r2SCAN+rVV10//rev-vdW-DF2 run on Ru(Me-amd)(CO)2 adsorbed on Ru(10-15), Me-amd: N,N'-dimethylacetamidinate (remark: the same calculation in rev-vdW-DF2 missed its lab check) finished: ΔE_f (vs. Ru(s), CH4(g), NH3(g), H2O(g), H2(g)) = 4.62 eV